First-principles data

monoclinic zirconia (P21/c, No. 14), nearest-neighbor N_O–N_O pair, charge +3, spin 1/2, on the O site with 3 Zr at a mean 2.09 Å and the O site with 3 Zr at a mean 2.09 Å, about C1 symmetry, nucleus: O with 4 Zr at 2.15 to 2.27 Å, 2.99 Å from the atom with the most spin by r²SCAN on HSE06 geometries (remark: the sign means little, as η is near 1) => ¹⁷O quadrupole coupling constant -0.49 MHz
theta-Al2O3 (C2/m), Mg on Al's site next to interstitial H, charge -1, spin 1/2, on the Al site with 6 O at a mean 1.93 Å, about C1 symmetry, nucleus: O with 3 Al at 1.77 to 1.87 Å, 2.26 Å from the atom with the most spin by r²SCAN on HSE06 geometries (remark: this charge is never the stable one) => ¹⁷O quadrupole coupling constant 2.89 MHz, Voronoi atomic spin population ρ 0.032 electrons
rutile (titanium dioxide), vanadium-on-Ti substitution, charge 0, spin 1/2, about C2v symmetry, nucleus: O with 2 Ti at 1.89 Å and 1 V at 2.16 Å, 2.16 Å from the atom with the most spin by r²SCAN on HSE06 geometries (remark: its structure isn't quite that of the measured centre) => ¹⁷O quadrupole coupling constant -1.69 MHz, Voronoi atomic spin population ρ -0.004 electrons
monoclinic hafnium oxide, nearest-neighbor N_O–Zr_Hf pair, charge +2, spin 1/2, on the O site with 3 Hf at a mean 2.08 Å, about C1 symmetry, nucleus: O with 3 Hf at 2.05 to 2.11 Å, 2.69 Å from the atom with the most spin by r²SCAN on HSE06 geometries => ¹⁷O quadrupole coupling constant -0.79 MHz, Voronoi atomic spin population ρ 0.032 electrons
beta-Ga2O3 (C2/m), Ta on Ga's site, charge +1, spin 1/2, on the Ga site with 6 O at a mean 2.00 Å, about Cs symmetry, nucleus: O with 2 Ga at 1.85 to 1.97 Å and 1 Ta at 2.01 Å, 2.01 Å from the atom with the most spin, mean of 2 alike by DD-PBE0 on HSE06 geometries (remark: sensitive to the k-mesh; the sign means little, as η is near 1) => ¹⁷O quadrupole coupling constant -3.16 MHz
zircon-type hafnium silicate, nearest-neighbor Si_Hf–H_i pair, charge 0, spin 1/2, about C1 symmetry, nucleus: O with 1 Si at 1.61 Å and 1 Hf at 2.15 Å, 2.54 Å from the atom with the most spin by HSE06 (remark: this charge is never the stable one; the sign means little, as η is near 1) => ¹⁷O quadrupole coupling constant -2.38 MHz, quadrupolar asymmetry parameter η_Q 0.98
α-quartz GeO2 (P3121), Hf on Ge's site next to a vacancy of O, charge +1, spin 1/2, about C1 symmetry, nucleus: O with 2 Ge at 1.74 to 1.78 Å, 1.78 Å from the atom with the most spin by r²SCAN on HSE06 geometries (remark: this charge is never the stable one) => ¹⁷O quadrupole coupling constant -6.55 MHz, Voronoi atomic spin population ρ 0.126 electrons
ordered Hf0.5Zr0.5O2 (Pc, No. 7), nearest-neighbor Al_Hf–H_i pair, polar orthorhombic phase, Hf and Zr in alternate (001) planes, charge +1, spin 1/2, about C1 symmetry, nucleus: O with 2 Zr at 2.13 to 2.33 Å and 2 Hf at 2.17 to 2.22 Å, 2.75 Å from the atom with the most spin by r²SCAN on HSE06 geometries (remark: a lower, rearranged state exists) => ¹⁷O quadrupole coupling constant -1.52 MHz, Voronoi atomic spin population ρ 0.022 electrons